First-principles data

Formula & Symmetry & System & Functional & Remark & Result \\
\hline
La8Sn5P & I-4 & neutral Sn interstitial, 28-atom cell, from the pure elements & HSE06 & doubtful: it includes the strain energy of another functional's geometry & formation energy 1.02 eV \\
In3N2As & P3m1 & Ga substituting for In (site 1 of 6), 1 in 18 & HSE06 & - & calculated gap between filled and empty levels 0.000 eV \\
MgSc₂Hf & R3̄m & neutral Sc-on-Hf antisite, supercell size: 36 atoms & r2SCAN & - & mean outward shift of the defect site's first shell of neighbours 0.045 Å; largest shift of a host atom 0.069 Å \\
MgScZrIr & F-43m & (110) surface, 4.7 Å film & r2SCAN & - & surface energy 1.27 J/m2 \\
La₂NiGaSi₂ & Imm2 & (100) surface, 4.1-Å-thick slab & r2SCAN & - & surface energy 1.25 J/m2 \\
ScAgAl & P6̄2c & - & r2SCAN+D3(BJ)-ATM & - & formation energy -0.39 eV/atom \\
luzonite Cu₃AsS₄ & - & Pd at the Cu position (site 1 of 2), 1 of 15 replaced & HSE06 & - & density of states within about 0.4 eV of the Fermi level 0.080 states/eV per atom \\
Sc₃TiN₄ & Cmmm & - & r2SCAN & - & density of states within about 0.4 eV of the Fermi level 0.192 states/eV per atom \\
cubic Ca2Sn & Fm-3m & (110) surface, 10.6 Å film & r2SCAN+SOC & doubtful: it includes the strain energy of another functional's geometry & surface energy 0.68 J/m2 \\
TiTa₅W₆ & Immm & - & MACE-MPA-0 (machine-learned potential) & - & bulk modulus 261 GPa \\
wolframite-type InVO4 & P2/c & Be substituting for In, 1 in 4 & PBEsol & - & lattice constant a 4.650 Å; lattice constant b 5.725 Å; lattice constant c 4.887 Å; mean distance from the doped site to its 6 nearest neighbours 2.014 Å; change in volume per atom -1.222 % \\
AlSnS₂ & R3̄m & neutral S-on-Al antisite, supercell size: 28 atoms & HSE06 & - & density of states within about 0.4 eV of the Fermi level 0.133 states/eV per atom \\
LaPt2ZnSi & P4/nmm & (100) surface, 8.4 Å film & r2SCAN & - & density of states within about 0.2 eV of the Fermi level 0.599 states/eV per atom \\
MgHfZrIn & Pmmm & - & r2SCAN & - & density of states within about 0.4 eV of the Fermi level 0.759 states/eV per atom; energy of mixing from MgZr2In and MgHf2In in the P4/mmm structure -2.980 meV/atom \\
Rb2NiH4 & - & (100) film, about 9 Å thick (on the ordered crystal's own axes), with F for the outermost H & HLE16 & - & electron affinity 3.70 eV \\
Sn₄S₅SeTe₂ & Pm & P at the S position (site 3 of 5), 1 of 10 replaced & HISS & - & density of states within about 0.4 eV of the Fermi level 0.122 states/eV per atom \\